DFT results

| Crystal | Space group | Case | Functional | Ionisation energy [eV] |
|---|---|---|---|---|
| Mg5CdS6 | C2/m | (010) face, 11.1 Å thick film | r2SCAN+rVV10+SOC | 5.2 |
| HgZn2S3 | Fdd2 | (010) face, 5.9 Å thick film | BEEF-vdW | 6.1 |